- Ni₃Os₂Si₂O₁₂ [#12]: PBE ΔE_f -1.3 eV atom⁻¹
- LaSiTe₃ [#148]: HSE06 computed bandgap energy 1.7 eV
- Co₂NiB [#82]: r²SCAN mean atomic volume 9 Å³/atom
- NiMn₂O₆ [#58]: r2SCAN+U largest site-resolved magnetic moment 2.57 μ_B, saturation magnetic polarisation J_s 0.00 T, energy of the lowest non-ferromagnetic order relative to the ferromagnetic state -32 meV per magnetic atom
- RhAsTe [#61]: r2SCAN+rVV10 ΔE_f -0.6 eV atom⁻¹
- Cs₂TeO₃ (cesium tellurite) [#147]: PBE density 4.34 g/cm³, decomposition energy (negative if stable) -127 meV atom⁻¹, cohesive energy of the solid 3.68 eV atom⁻¹
- AgCuF₅ [#2]: r²SCAN computed bandgap energy 0.7 eV
- AlP (aluminum phosphide) [#223]: r²SCAN ΔE_f -0.5 eV atom⁻¹; vs observed: AlP (F-43m): formation enthalpy -166.5 kJ/mol (single crystal, 298 K)
- Cs₂TlGaCl₆ [#225]: r2SCAN+rVV10 density 4.08 g/cm³, decomposition energy (negative if stable) 31 meV atom⁻¹, cohesive energy of the solid 3.27 eV atom⁻¹
- Mn7O12 [P-1]: r2SCAN+U ΔE_f -1.9 eV atom⁻¹
- GdGaWO₆ [#4]: r²SCAN net spin moment 0.0 μB per atom
- ErS₂ [#14]: r²SCAN ΔE_f -2.0 eV atom⁻¹
- Cs₂NaCoCl₆ [#225]: PBE net spin moment 0.0 μB per atom
- BaCuCrTe₃ [#63]: r²SCAN density 6.29 g/cm³, cohesive energy of the solid 3.58 eV atom⁻¹, density of states at the Fermi energy 0.182 per eV per atom
- Zr₃Be₅Zn [#8]: r²SCAN net spin moment 0.0 μB per atom
- Sr₄HfTi₃O₁₂ [#65]: HSE06 net spin moment 0.0 μB per atom
- TcBr₄ (technetium tetrabromide) [#10]: r2SCAN+rVV10 ΔE_f -0.5 eV atom⁻¹
- Hg3S2 [C2/m]: r2SCAN+rVV10 ΔE_f -0.1 eV atom⁻¹
- Rb2S2 [Immm]: G0W0@r2SCAN, before the exciton computed G₀W₀ quasiparticle gap (excitonic effects neglected) 4.18 eV
- NH₄Se₂Br₃ [#5]: r²SCAN density 2.77 g/cm³, decomposition energy (negative if stable) 34 meV atom⁻¹, cohesive energy of the solid 2.68 eV atom⁻¹
- Y₂NiZnSi₂ [#25]: r²SCAN G-modulus 61 GPa, elastic modulus (E) 152 GPa
- ScHf₂TiTe₂ [#12]: r2SCAN+rVV10 ΔE_f -0.7 eV atom⁻¹
- Tl2MnPdCl6 [R32]: r2SCAN+U largest site-resolved magnetic moment 4.39 μ_B, saturation magnetic polarisation J_s 0.00 T, energy of the lowest non-ferromagnetic order relative to the ferromagnetic state -94 meV per magnetic atom
- CdSe [P63/mmc]: r2SCAN+rVV10 density 6.93 g/cm³, decomposition energy (negative if stable) 94 meV atom⁻¹, cohesive energy of the solid 2.65 eV atom⁻¹; vs observed: CdSe (P63mc): density 5.74 g/cm³ (300 K), cohesive energy 108.8 kcal/mol (atomization energy per formula unit)